Computed values

Task: estimate the r²SCAN+rVV10 result for the reaction O-H* + SiMe3(NHSiMe3) + H2O → O-SiMe3* + SiMe3(NH2) + H2O (first ligand exchange) on α-cristobalite SiO2(101) with 4.9 single silanols per nm² (1.63 nm² cell).
Answer: E_HOMO − E_vac of the slab before the reaction step -8.31 eV, E_LUMO − E_vac of the slab before reaction -1.60 eV, E_HOMO − E_vac of the slab after the reaction step with any gaseous product removed -7.30 eV and energy of the slab's lowest unoccupied state relative to the vacuum level after reaction and removal of any gas-phase product -1.37 eV